First-principles data

cobalt chloride, ultrathin sheet, uniaxial ε = -1.5% along the shortest lattice translation; HSE03; conduction band minimum below the vacuum level: 4.08 eV
germanium selenide, ultrathin sheet; vdW-DF-C09; conduction band minimum below the vacuum level: 3.46 eV